GaTeSiAs, sheet, two layers, parallel, Te over Te by HSE12 (remark: doubtful) -> electron affinity 4.29 eV
VSe2H, sheet, two layers, parallel, Se over Se by HSE06+D3 -> electron affinity 4.03 eV
Ag2BrI, sheet, two layers, turned 180°, I over Ag by r2SCAN+D3(BJ) (remark: doubtful) -> electron affinity 4.64 eV
nickel(IV) oxide, 2D slab, two layers, turned 180°, O over Ni by DFT (LDA) -> electron affinity 7.16 eV
Te2As2S, sheet, two layers, turned 180°, Te over S by sX-LDA -> electron affinity 4.23 eV
HISeZr, 2D slab, two layers, turned 180°, Se over H by DFT (r2SCAN) (remark: doubtful) -> electron affinity 2.57 eV
germanium monophosphide, 2D slab by HISS -> electron affinity 4.17 eV
silicon(IV) sulfide, 2D slab, two layers, parallel, S over S by HSE06+D3 -> electron affinity 4.78 eV
boron monoselenide, 2D slab, two layers, parallel, Se over B by MS-B86bl -> electron affinity 2.76 eV
gallium monoselenide, 2D slab, two layers, parallel, Se over Se by MVS -> electron affinity 3.34 eV
Ga2TeSe, sheet, two layers, turned 180°, Se over a hollow by rev-vdW-DF2 (remark: doubtful) -> electron affinity 4.20 eV
PbSeTeZn, 2D slab, two layers, turned 180°, Se over Zn by v2-sregTM (remark: doubtful) -> electron affinity 4.30 eV
FI2La, 2D slab, two layers, turned 180°, I over La by DFT (LDA) -> electron affinity 3.90 eV
STeW, 2D slab, two layers, turned 180°, S over Te by rev-vdW-DF2 (remark: doubtful) -> electron affinity 3.27 eV
HNbS2, 2D slab, two layers, parallel, S over H by HSE06+D3 -> electron affinity 4.04 eV
H2S2Sr, 2D slab by HSE12s -> electron affinity 1.13 eV
SeTe2, 2D slab, two layers, turned 180°, Te over Te by rVV10 (remark: doubtful) -> electron affinity 5.59 eV
At2Pb, 2D slab by TASK -> electron affinity 2.86 eV
silicon monophosphide, 2D slab, two layers, turned 180°, P over a hollow by DFT (r2SCAN) -> electron affinity 4.51 eV